According to PW91, Ge3Sn in Fm-3m has a density of states within about 0.2 eV of the Fermi level of 0.612 states/eV per atom and a mean Fermi velocity of 10.41 10⁵ m/s.